[vdW-DF3-opt1] SrMgS2O8 (space group No. 148), (0001)-plane biaxial strain: +3%: energy relative to the unstrained cell = 8.062 meV/atom, mean in-plane stress, positive in tension = 3.734 GPa
[HISS] Sn2AsS (space group No. 166), -3.6% [11-20] uniaxial strain (remark: doubtful): energy relative to the unstrained cell = 4.317 meV/atom